Calculated properties

When In₅AlP₅Sb [P3m1, No. 156] is calculated with PET-OMAD-S (machine-learned potential), the formation energy is -0.2 eV atom⁻¹.
When Cu₃BiSe₄ [C2/m, No. 12] is calculated with DFT (PBEsol), the formation energy is -0.1 eV atom⁻¹.
When tetragonal SrSnO₃ is calculated with revTPSS (remark: doubtful: it includes the strain energy of another functional's geometry), the formation energy is -2.4 eV atom⁻¹.
We ran DFT (PBEsol) on Mn5Co6Ge [Immm] and found that its formation energy is -0.1 eV atom⁻¹.
When Cs₄TiO₄ [C2/m, No. 12] is calculated with DFT (r2SCAN), the formation energy is -1.8 eV atom⁻¹.
We ran DFT (PBEsol) on Lu₂AsSb [R-3m, No. 166] and found that its formation energy is -1.2 eV atom⁻¹.
When Ti₃V₃MoNi [R-3, No. 148] is calculated with hybrid DFT (HSE06), the formation energy is 0.0 eV atom⁻¹.
We ran MACE-MPA-0 (machine-learned potential) on CaMg₅ZnCu [C2/m, No. 12] and found that its formation energy is -0.1 eV atom⁻¹.
When IrCuAl [Imma, No. 74] is calculated with MS-PBEl (remark: doubtful: it includes the strain energy of another functional's geometry), the formation energy is -0.2 eV atom⁻¹.
We ran DFT (PBEsol) on Ni4SnSb [P4mm] and found that its formation energy is -0.2 eV atom⁻¹.
We ran MS1 on CoNi₂In₃ [P-3m1, No. 164] (remark: doubtful: it includes the strain energy of another functional's geometry) and found that its formation energy is -0.1 eV atom⁻¹.
When Cs2HfI3Cl3 [Fmm2] is calculated with hybrid DFT (HSE06), the formation energy is -1.8 eV atom⁻¹.
We ran DFT (r2SCAN) on NiAgCu₂Al₆ [P3m1, No. 156] and found that its formation energy is -0.3 eV atom⁻¹.
When Ga₅B₂P₄Sb₃ [R3m, No. 160] is calculated with DFT (r2SCAN), the formation energy is -0.2 eV atom⁻¹.
We ran r²SCAN+rVV10 on CsRbOsO₄ [I-4, No. 82] and found that its formation energy is -1.5 eV atom⁻¹.
When NbSn₂ [P6₄22, No. 181] is calculated with DFT (PBEsol), the formation energy is -0.2 eV atom⁻¹.